{"formula": "Cs₂NaBi", "sg": "P6₃/mmc", "xc": "r²SCAN", "elastic constant C33 [GPa]": 14.80, "elastic constant C44 [GPa]": 6.80, "Voigt-Reuss-Hill Poisson ratio ν_VRH": 0.243, "longitudinal sound velocity vl (polycrystalline) [km s⁻¹]": 2.126, "polycrystalline transverse sound velocity [km s⁻¹]": 1.238, "Debye temperature ΘD from the average sound velocity [K]": 112.3}
{"formula": "ScCuTe₂", "sg": "R-3m", "xc": "r²SCAN", "elastic constant C33 [GPa]": 103.4, "elastic constant C44 [GPa]": 6.04, "Voigt-Reuss-Hill Poisson ratio ν_VRH": 0.388}
{"formula": "Ta4Sb2AsP", "sg": "P-3m1", "case": "on the lattice of Hf4Sb2AsP", "xc": "GGA-PBEsol", "elastic constant C33 [GPa]": 132.9, "elastic constant C44 [GPa]": 58.44, "Voigt-Reuss-Hill Poisson ratio ν_VRH": 0.343, "longitudinal sound velocity vl (polycrystalline) [km s⁻¹]": 3.704, "polycrystalline transverse sound velocity [km s⁻¹]": 1.809, "Debye temperature ΘD from the average sound velocity [K]": 220.9}
{"formula": "Cu₂SnS₃", "sg": "P-3m1", "expt.": "Cu2SnS3 (high-temperature cubic, F-43m): longitudinal speed of sound 4.95 km/s (polycrystal, ultrasonic); Cu2SnS3 (phase not stated): Debye temperature 214 K", "xc": "GGA-PBEsol", "elastic constant C33 [GPa]": 140.1, "elastic constant C44 [GPa]": 23.55, "Voigt-Reuss-Hill Poisson ratio ν_VRH": 0.379, "longitudinal sound velocity vl (polycrystalline) [km s⁻¹]": 4.741, "polycrystalline transverse sound velocity [km s⁻¹]": 2.091, "Debye temperature ΘD from the average sound velocity [K]": 276.9}
{"formula": "In₂BP₂As", "sg": "I-4m2", "xc": "GGA-PBEsol", "elastic constant C33 [GPa]": 139.3, "elastic constant C44 [GPa]": 38.22, "Voigt-Reuss-Hill Poisson ratio ν_VRH": 0.320, "empirically estimated Vickers hardness [GPa]": 4.939, "longitudinal sound velocity vl (polycrystalline) [km s⁻¹]": 4.963, "polycrystalline transverse sound velocity [km s⁻¹]": 2.554}
{"formula": "Sr₂ScO₃F", "sg": "P4/nmm", "xc": "GGA-PBEsol", "elastic constant C33 [GPa]": 174.0, "elastic constant C44 [GPa]": 38.34, "Voigt-Reuss-Hill Poisson ratio ν_VRH": 0.301, "longitudinal sound velocity vl (polycrystalline) [km s⁻¹]": 6.039, "polycrystalline transverse sound velocity [km s⁻¹]": 3.224, "Debye temperature ΘD from the average sound velocity [K]": 435.9}
{"formula": "HgCl2", "sg": "R-3m", "xc": "rev-vdW-DF2", "elastic constant C33 [GPa]": 24.04, "elastic constant C44 [GPa]": 5.17, "Voigt-Reuss-Hill Poisson ratio ν_VRH": 0.413}
{"formula": "VPt3", "sg": "P63/mmc", "xc": "r²SCAN", "elastic constant C33 [GPa]": 399.1, "elastic constant C44 [GPa]": 61.73, "Voigt-Reuss-Hill Poisson ratio ν_VRH": 0.353, "longitudinal sound velocity vl (polycrystalline) [km s⁻¹]": 4.561, "polycrystalline transverse sound velocity [km s⁻¹]": 2.171, "Debye temperature ΘD from the average sound velocity [K]": 296.7}
{"formula": "Hf₂AlC MAX phase", "sg": "P6₃/mmc", "xc": "GGA-PBEsol", "elastic constant C33 [GPa]": 268.4, "elastic constant C44 [GPa]": 108.2, "Voigt-Reuss-Hill Poisson ratio ν_VRH": 0.193, "longitudinal sound velocity vl (polycrystalline) [km s⁻¹]": 5.376, "polycrystalline transverse sound velocity [km s⁻¹]": 3.316, "Debye temperature ΘD from the average sound velocity [K]": 429.7}
{"formula": "Ti₄CdSiC₂", "sg": "P-6m2", "xc": "r²SCAN", "elastic constant C33 [GPa]": 274.1, "elastic constant C44 [GPa]": 80.16, "Voigt-Reuss-Hill Poisson ratio ν_VRH": 0.227, "longitudinal sound velocity vl (polycrystalline) [km s⁻¹]": 7.165, "polycrystalline transverse sound velocity [km s⁻¹]": 4.258, "Debye temperature ΘD from the average sound velocity [K]": 584.0}
{"formula": "KInBiH", "sg": "P3m1", "xc": "LDA", "elastic constant C33 [GPa]": 21.22, "elastic constant C44 [GPa]": 14.72, "Voigt-Reuss-Hill Poisson ratio ν_VRH": 0.244, "longitudinal sound velocity vl (polycrystalline) [km s⁻¹]": 2.768, "polycrystalline transverse sound velocity [km s⁻¹]": 1.611, "Debye temperature ΘD from the average sound velocity [K]": 178.0}
{"formula": "Co4ZnAl3", "sg": "P4/mmm", "case": "on the lattice of Co4ZnGa3", "xc": "GGA-PBEsol", "elastic constant C33 [GPa]": 291.6, "elastic constant C44 [GPa]": 144.3, "Voigt-Reuss-Hill Poisson ratio ν_VRH": 0.236, "longitudinal sound velocity vl (polycrystalline) [km s⁻¹]": 6.951, "polycrystalline transverse sound velocity [km s⁻¹]": 4.083, "Debye temperature ΘD from the average sound velocity [K]": 598.8}
{"formula": "HfNbSnS₆", "sg": "R3", "xc": "rVV10", "elastic constant C33 [GPa]": 38.92, "elastic constant C44 [GPa]": 10.02, "Voigt-Reuss-Hill Poisson ratio ν_VRH": 0.250}
{"formula": "Lu₃O₄At", "sg": "P4/mmm", "xc": "GGA-PBEsol", "elastic constant C33 [GPa]": 90.49, "elastic constant C44 [GPa]": 10.24, "Voigt-Reuss-Hill Poisson ratio ν_VRH": 0.306}
{"formula": "tetradymite-type Bi₂SeTe₂", "sg": "R-3m", "xc": "r²SCAN+rVV10", "elastic constant C33 [GPa]": 33.20, "elastic constant C44 [GPa]": 17.74, "Voigt-Reuss-Hill Poisson ratio ν_VRH": 0.244}
{"formula": "CSi₄", "sg": "I4₁/amd", "xc": "GGA-PBEsol", "elastic constant C33 [GPa]": 213.1, "elastic constant C44 [GPa]": 89.84, "Voigt-Reuss-Hill Poisson ratio ν_VRH": 0.264, "empirically estimated Vickers hardness [GPa]": 10.11, "longitudinal sound velocity vl (polycrystalline) [km s⁻¹]": 8.886, "polycrystalline transverse sound velocity [km s⁻¹]": 5.031}
{"formula": "Zr3O", "sg": "P6322", "xc": "GGA-PBEsol", "elastic constant C33 [GPa]": 243.6, "elastic constant C44 [GPa]": 78.76, "Voigt-Reuss-Hill Poisson ratio ν_VRH": 0.307, "longitudinal sound velocity vl (polycrystalline) [km s⁻¹]": 5.750, "polycrystalline transverse sound velocity [km s⁻¹]": 3.035, "Debye temperature ΘD from the average sound velocity [K]": 389.8}
{"formula": "rhombohedral YOCl", "xc": "HSE06+D3", "elastic constant C33 [GPa]": 31.91, "elastic constant C44 [GPa]": 5.00, "Voigt-Reuss-Hill Poisson ratio ν_VRH": 0.293}
{"formula": "Sc5AuAg4", "sg": "P4/mmm", "xc": "r²SCAN", "elastic constant C33 [GPa]": 123.6, "elastic constant C44 [GPa]": 49.34, "Voigt-Reuss-Hill Poisson ratio ν_VRH": 0.338, "longitudinal sound velocity vl (polycrystalline) [km s⁻¹]": 4.392, "polycrystalline transverse sound velocity [km s⁻¹]": 2.171, "Debye temperature ΘD from the average sound velocity [K]": 268.1}
{"formula": "Sc4ZrZn5", "sg": "P4/mmm", "xc": "r²SCAN", "elastic constant C33 [GPa]": 123.1, "elastic constant C44 [GPa]": 77.05, "Voigt-Reuss-Hill Poisson ratio ν_VRH": 0.260, "longitudinal sound velocity vl (polycrystalline) [km s⁻¹]": 5.353, "polycrystalline transverse sound velocity [km s⁻¹]": 3.048, "Debye temperature ΘD from the average sound velocity [K]": 381.8}
{"formula": "Ca₄Au₃Sb", "sg": "I4/mmm", "xc": "HSE", "elastic constant C33 [GPa]": 78.22, "elastic constant C44 [GPa]": 24.62, "Voigt-Reuss-Hill Poisson ratio ν_VRH": 0.281, "longitudinal sound velocity vl (polycrystalline) [km s⁻¹]": 3.352, "polycrystalline transverse sound velocity [km s⁻¹]": 1.849, "Debye temperature ΘD from the average sound velocity [K]": 208.9}
{"formula": "Ta₂NbMo₃", "sg": "R-3m", "case": "constrained to the Hf₂NbMo₃ lattice", "xc": "GGA-PBEsol", "elastic constant C33 [GPa]": 276.7, "elastic constant C44 [GPa]": 58.10, "Voigt-Reuss-Hill Poisson ratio ν_VRH": 0.350, "longitudinal sound velocity vl (polycrystalline) [km s⁻¹]": 4.865, "polycrystalline transverse sound velocity [km s⁻¹]": 2.334, "Debye temperature ΘD from the average sound velocity [K]": 298.4}
{"formula": "Hf3Ti3CoSeS", "sg": "P-6", "xc": "GGA-PBEsol", "elastic constant C33 [GPa]": 248.7, "elastic constant C44 [GPa]": 104.4, "Voigt-Reuss-Hill Poisson ratio ν_VRH": 0.270, "longitudinal sound velocity vl (polycrystalline) [km s⁻¹]": 5.229, "polycrystalline transverse sound velocity [km s⁻¹]": 2.938, "Debye temperature ΘD from the average sound velocity [K]": 386.9}
{"formula": "Sc₂Ru₃Co", "sg": "R-3m", "xc": "LDA", "elastic constant C33 [GPa]": 326.7, "elastic constant C44 [GPa]": 58.64, "largest on-site spin moment [Bohr magnetons]": 0.000, "Voigt-Reuss-Hill Poisson ratio ν_VRH": 0.364, "longitudinal sound velocity vl (polycrystalline) [km s⁻¹]": 5.941, "polycrystalline transverse sound velocity [km s⁻¹]": 2.749}
{"formula": "TiMoS3Se", "sg": "R3m", "xc": "r²SCAN+D3(BJ)", "elastic constant C33 [GPa]": 48.41, "elastic constant C44 [GPa]": 12.71, "Voigt-Reuss-Hill Poisson ratio ν_VRH": 0.251}
{"formula": "Nb₂Au₄Cd₃", "sg": "P-3m1", "xc": "GGA-PBEsol", "elastic constant C33 [GPa]": 203.6, "elastic constant C44 [GPa]": 31.74, "Voigt-Reuss-Hill Poisson ratio ν_VRH": 0.391, "longitudinal sound velocity vl (polycrystalline) [km s⁻¹]": 3.742, "polycrystalline transverse sound velocity [km s⁻¹]": 1.582, "Debye temperature ΘD from the average sound velocity [K]": 203.1}
{"formula": "IrCoSi", "sg": "P4/nmm", "xc": "GGA-PBEsol", "remark": "doubtful", "elastic constant C33 [GPa]": 501.4, "Voigt-Reuss-Hill Poisson ratio ν_VRH": 0.355, "longitudinal sound velocity vl (polycrystalline) [km s⁻¹]": 5.546}
{"formula": "BaMgAg2Ta2O8", "sg": "P-3", "xc": "r²SCAN", "elastic constant C33 [GPa]": 135.6, "elastic constant C44 [GPa]": 31.03, "Voigt-Reuss-Hill Poisson ratio ν_VRH": 0.336, "longitudinal sound velocity vl (polycrystalline) [km s⁻¹]": 4.374, "polycrystalline transverse sound velocity [km s⁻¹]": 2.172, "Debye temperature ΘD from the average sound velocity [K]": 296.6}
{"formula": "BaSrMgH₆", "sg": "P3m1", "xc": "HSE", "elastic constant C33 [GPa]": 79.42, "elastic constant C44 [GPa]": 34.53, "Voigt-Reuss-Hill Poisson ratio ν_VRH": 0.180, "longitudinal sound velocity vl (polycrystalline) [km s⁻¹]": 4.953, "polycrystalline transverse sound velocity [km s⁻¹]": 3.094, "Debye temperature ΘD from the average sound velocity [K]": 430.8}
{"formula": "CaSc2In4", "sg": "I4/mmm", "xc": "r²SCAN", "elastic constant C33 [GPa]": 85.94, "elastic constant C44 [GPa]": 32.35, "Voigt-Reuss-Hill Poisson ratio ν_VRH": 0.262, "longitudinal sound velocity vl (polycrystalline) [km s⁻¹]": 4.276, "polycrystalline transverse sound velocity [km s⁻¹]": 2.428, "Debye temperature ΘD from the average sound velocity [K]": 275.6}
{"formula": "NbNi₂Al₅", "sg": "I4/mmm", "xc": "GGA-PBEsol", "elastic constant C33 [GPa]": 237.4, "elastic constant C44 [GPa]": 108.3, "Voigt-Reuss-Hill Poisson ratio ν_VRH": 0.240, "longitudinal sound velocity vl (polycrystalline) [km s⁻¹]": 7.162, "polycrystalline transverse sound velocity [km s⁻¹]": 4.189, "Debye temperature ΘD from the average sound velocity [K]": 577.5}
{"formula": "Rb2SI4", "sg": "I4/mmm", "xc": "AM05", "elastic constant C33 [GPa]": 12.12, "elastic constant C44 [GPa]": 3.51, "Voigt-Reuss-Hill Poisson ratio ν_VRH": 0.255, "longitudinal sound velocity vl (polycrystalline) [km s⁻¹]": 1.792, "polycrystalline transverse sound velocity [km s⁻¹]": 1.028, "Debye temperature ΘD from the average sound velocity [K]": 93.60}